First-principles data

Formula	Symmetry	Case	Theory	Remark	Result
amorphous In-Zn mixed oxide with a molar In-to-Zn ratio of 5:1	-	O atom (neighbours Zn at 1.86 Å (which has 4 O), Zn at 2.01 Å (5 O), In at 2.12 Å (5 O), In at 2.27 Å (5 O); 2.72 Å from the defect) at an O vacancy (charge 0; the missing O was bonded to 2 In and 2 Zn; nearest metals In at 1.6 Å, Zn at 1.9 Å, In at 2.2 Å, Zn at 2.7 Å and In at 3.8 Å)	LAK with a full core hole on r2SCAN geometries	such values missed their lab check; a learned potential made the glass; it may ionize in a larger cell	chemical shift of the O K absorption edge onset vs. the same atom with the defect absent 0.03 eV; defect-induced shift of the same atom's O K-edge absorption centroid -0.01 eV
interstitial-type O defect near the boundary of non-crystalline Hf$_{0.5}$Zr$_{0.5}$O$_2$ on non-crystalline SiO$_2$	-	5.8 Å inside a-Hf$_{0.5}$Zr$_{0.5}$O$_2$ from interface 2, coordinated by 2 O (q = +2) or by 1 Hf and 2 Zr (q = -2)	TASK	one site in one model; a metastable level in HSE06; the glass itself may hold the carrier; its depth differs with its charge; the same calculation in HSE06 missed its lab check	(+2/+1) charge transition level above the VBM of amorphous Hf$_{0.5}$Zr$_{0.5}$O$_2$ 0.32 eV; (+1/0) charge transition level above the VBM of amorphous Hf$_{0.5}$Zr$_{0.5}$O$_2$ 0.81 eV
alpha-beryllium oxide	-	gallium on the beryllium site, BTE-RTA, T = 300 K, q = -1, n$_{def}$ = 1e20 cm⁻³, carrier-phonon scattering not included	HSE06 (partly with r2SCAN force constants) + T-matrix and Boltzmann transport	the same calculation in r2SCAN missed its lab check on dopants that give free carriers; the defect's scattering is probably a little low	phonon frequency at 50% cumulative lattice thermal conductivity 9.9 THz; MFP at the 50% point of the phonon thermal conductivity accumulation function 27 nm
second intermediate in the aqueous cleavage of the Si-Si bond of SiH(OH)-SiH2 in the ring SiH(OH)(SiH2)4 (a cluster model of amorphous silicon) by OH⁻	-	3 further explicit waters, etchant at 1 mol/L, associative path; at this point: with the bond broken and a new group on the center	B3LYP-D4/C-PCM	-	length of the Si–Si bond to the leaving group 4.282 Å
the aqueous cleavage of the Ge-O bond of Ge(OH)3-OSiH3 (a cluster model of SiGe's oxide) by acid hydrolysis with H3O⁺	-	no further explicit waters, etchant at 1 mol/L, associative path	B3LYP-D4/C-PCM	this method missed its lab check; with so few waters the barrier may be far off	Gibbs free energy rise ΔG (25 °C, between the two barrier-defining points of ωB97M-V) 63.0 kJ/mol
wurtzite aluminum nitride	P6$_3$mc	potassium on the aluminum site, charge +1, spin 3/2, about C3v symmetry, nucleus: Al with 4 N at 1.86 to 1.91 Å, 1.91 Å from the atom with the most spin, mean of 3 alike	PBEsol on HSE06 geometries	a state with opposed spins is lower; the ground state is unsure; the isotropic part lacks core polarization	²⁷Al isotropic hyperfine coupling constant -5.55 MHz; b(²⁷Al) = (A$_∥$ − A$_{iso}$)/2 0.20 MHz
exchange reaction NbF$_5$(g) + In(CH$_3$)$_3$(g) → Nb(CH$_3$)F$_4$(g) + In(CH$_3$)$_2$F(g)	-	-	ωB97X-D3(BJ)	-	molar entropy of the transition structure for elementary step 2 of 2 on the singlet PES relative to the separated reactants (298 K, 1 bar) -195.7 J/(mol K); ZPE(TS) − ΣZPE(separated reactants) for step 2 of 2 on the singlet path 7.2 kJ/mol
fluorinated ($\bar{1}$11) surface of monoclinic ZrO$_2$ with 18.0 F atoms per nm²	-	ligand transfer F* + AlH(CH3)2 → H* + AlF(CH3)2, which hands H to a top Zr atom (originally bonded to 5 F and 3 O), A = 1.33 nm² per surface cell	HSE06-D3(BJ)//r2SCAN+rVV10	not checked against measurements; the starting site has a lower form; the surface is metastable, as it has a lower form	energy of adsorption before the reaction step (negative if bound) -1.87 eV; reaction energy before product desorption, relative to the separated reactants -1.41 eV; energy of reaction from isolated reactants to desorbed products, with the surface in its most stable structure found -0.24 eV
non-crystalline InGaZnO$_4$	-	one Kr atom, at one cell's bottleneck, in a ring of 3 In, 3 Zn and 6 O atoms, centred 2.04 Å from the nearest atom of the undisturbed glass, closest contact Kr to O 2.64 Å, at the transition state	r2SCAN+rVV10	a learned potential made the glass; bonds of the glass change; a lower path may be missing	net charge on the Kr atom by Bader partitioning 0.04 e; displacement of the most displaced atom of the amorphous host 1.82 Å; glass strain energy 3.79 eV; residual strain energy after gas removal 0.52 eV
non-crystalline Zr$_2$Al$_2$O$_7$	-	one H2 molecule, at rest in the lowest-energy site of one cell, centered 2.08 Å from the nearest atom of the pristine glass, shortest contact H–O 1.94 Å	r2SCAN+rVV10	a learned potential made the glass; for the intact gas, which may also react with the glass	highest harmonic frequency from the guest-only partial Hessian 4040 cm^-1; guest harm. vib. freq. (2nd highest, glass fixed) 1100 cm^-1; harmonic wavenumber ν̃ of the 3rd highest guest mode in a rigid glass matrix 720 cm^-1; harmonic vibrational frequency of the guest's 4th highest mode with the glass atoms frozen 660 cm^-1; harmonic vibrational frequency of the guest's 5th highest mode with the glass atoms frozen 570 cm^-1; harmonic vibrational frequency of the guest's 6th highest mode with the glass atoms frozen 530 cm^-1
bare Mo(110)	-	one impact of a neutral 25 eV Ar atom, incident along the normal, aimed at a point 0.1 Å from the highest Mo atom, on a line that passes 0.10 Å from Mo at the top and 1.47 Å from Mo 2.1 Å below the top, slab at 0 K, at the moment of the greatest force on the projectile	PBEsol on r2SCAN geometries	not checked against measurements; one trajectory, not a mean	system potential energy measured from that of the unperturbed target and the free projectile 17.81 eV
PH$_3$ on Ge(111) whose top Ge atoms each carry one Cl	-	coverage 0.80 × 10¹⁴ cm⁻², molecular state	r2SCAN+rVV10	-	deformation energy of the surface 0.00 eV; adsorbate contribution to the deformation energy 0.00 eV; ΔE$_{int}$ of the deformed adsorbate and slab -0.14 eV; nonlocal dispersion component of E$_{ads}$ -0.09 eV; ΔZPVE upon adsorption 0.02 eV; highest-frequency harmonic mode of the adsorbate 2405 cm^-1
dangling bond on an O bonded to a single Ge, near the interface of GeO$_2$ on Ge(111)	-	d = 5.3 Å into a-GeO$_2$ from interface 2, E$_F$ − E$_V$(Ge) = 0, H$_2$-molecule chemical potential	r²SCAN	one site in one model; not checked against measurements	formation energy in charge state -1, referenced to the H-passivated site 2.12 eV
a-InGaZnO (In:Ga:Zn = 5:1:3)	-	O atom (bonded to 3 In and 1 Zn; 2.84 Å from the defect) at an O vacancy holding one H (charge -1; as H on metal; the missing O was bonded to 4 In; nearest metals In at 1.7 Å, In at 1.8 Å, In at 2.2 Å, In at 2.4 Å and Zn at 3.2 Å)	HSE06 on r2SCAN geometries	such values missed their lab check; a learned potential made the glass; it may ionize in a larger cell; metals trap two of the electrons, and in HSE06 such forms are almost never as stable as charge +1	¹⁷O quadrupolar coupling constant C_Q 2.80 MHz
wurtzite gallium nitride	P6$_3$mc	arsenic on the nitrogen site paired with lithium on the gallium site, charge -1, spin 1/2, about C3v symmetry, nucleus: Ga with 4 N at 1.90 to 1.97 Å and 1 Li at 2.64 Å, 4.64 Å from the atom with the most spin, mean of 3 alike	PBEsol on HSE06 geometries	-	C$_Q$(⁶⁹Ga) -9.82 MHz; Voronoi spin population of the atom 0.007 electrons
a free-standing (001) film of 6 cation layers cut from polar orthorhombic (Pca21) Hf0.5Zr0.5O2	-	polar axis c, Hf and Zr in alternate planes, 1×2 cell, with 2 × (OH⁻ added on the positive face and H⁺ added on the negative face), doped with 1 N for O and 1 F for O per 53 Å² cell, dopants in the outermost cation layer at the polarization's negative face	one-shot HSE06 on r2SCAN+rVV10 orbitals and geometries	the same calculation in r2SCAN+rVV10 missed its lab check	E$_{seg}$ relative to the film center (negative favors segregation) -1.578 eV per N